First-principles data

crystal  space group  functional  result  measured
trigonal ordered Sr0.5Ca0.5LiP  P-3m1  r2SCAN meta-GGA  density ρ 2.733 g/cc; average nearest-neighbor distance ⟨dNN⟩ 2.699 Å; a-axis length 4.317 Å; c-axis length 7.661 Å; average Li-site bond length (3 nearest neighbors) 2.497 Å  -
AgMg5  P-62m  r2SCAN meta-GGA  density ρ 3.082 g/cc; average nearest-neighbor distance ⟨dNN⟩ 3.021 Å; a-axis length 5.371 Å; c-axis length 4.948 Å; average distance from Mg to its 12 nearest neighbors 3.082 Å  -
tetragonal CrNi2PtN  P4/mmm  r2SCAN meta-GGA  density ρ 11.16 g/cc; average nearest-neighbor distance ⟨dNN⟩ 2.074 Å; average distance from Ni to its 2 nearest neighbors 1.915 Å; average distance from Cr to its 2 nearest neighbors 1.918 Å  -
MgHfO3  R3c  HSE06 hybrid DFT  density ρ 7.325 g/cc; average nearest-neighbor distance ⟨dNN⟩ 2.036 Å; a-axis length 5.265 Å; c-axis length 14.21 Å; average distance from Hf to its 3 nearest neighbors 2.033 Å  -
triclinic ordered OsAl0.5In0.5O4  P-1  GGA-PBEsol  density ρ 8.380 g/cc; average nearest-neighbor distance ⟨dNN⟩ 1.921 Å; a-axis length 4.580 Å; b lattice parameter 5.491 Å; c-axis length 5.507 Å; average distance from Al to its 6 nearest neighbors 1.930 Å  -
monoclinic Ga3AlNSb3  Pm  r2SCAN meta-GGA  density ρ 5.496 g/cc; average nearest-neighbor distance ⟨dNN⟩ 2.302 Å; a-axis length 6.611 Å; b lattice parameter 3.964 Å; c-axis length 7.096 Å; β angle of the conventional unit cell 90.79 degrees  -
vacancy-ordered double perovskite Cs2HfCl6  -  r2SCAN meta-GGA  density ρ 3.780 g/cc; average nearest-neighbor distance ⟨dNN⟩ 2.737 Å; a-axis length 10.49 Å; average distance from Cs to its 12 nearest neighbors 3.712 Å  density 3.9 g/cm³ (single crystal), a = 10.395 Å (K2PtCl6 type)
rhombohedral Sn3Si11  R3m  r2SCAN meta-GGA  density ρ 3.426 g/cc; average nearest-neighbor distance ⟨dNN⟩ 2.403 Å; a-axis length 4.017 Å; c-axis length 69.21 Å; average Sn-site bond length (4 nearest neighbors) 2.541 Å  -
rhombohedral ordered PbSe0.8Te0.2  R3m  r2SCAN meta-GGA  density ρ 7.293 g/cc; average nearest-neighbor distance ⟨dNN⟩ 2.863 Å; a-axis length 5.284 Å; c-axis length 41.80 Å; average Pb-site bond length (4 nearest neighbors) 3.005 Å  -
orthorhombic CGe7  Pmm2  r2SCAN meta-GGA  density ρ 5.472 g/cc; average nearest-neighbor distance ⟨dNN⟩ 2.232 Å; a-axis length 3.815 Å; b lattice parameter 7.671 Å; c-axis length 5.396 Å; average C-site bond length (4 nearest neighbors) 2.107 Å  -
tetragonal Ba4LiZn3Ge4  I-42m  r2SCAN meta-GGA  density ρ 5.396 g/cc; average nearest-neighbor distance ⟨dNN⟩ 2.895 Å; a-axis length 6.465 Å; c-axis length 15.36 Å; average Li-site bond length (4 nearest neighbors) 2.759 Å  -
rhombohedral SrLaBiS  R3m  HSE06 hybrid DFT  density ρ 5.989 g/cc; average nearest-neighbor distance ⟨dNN⟩ 3.131 Å; a-axis length 4.517 Å; c-axis length 22.01 Å; average Bi-site bond length (6 nearest neighbors) 3.260 Å  -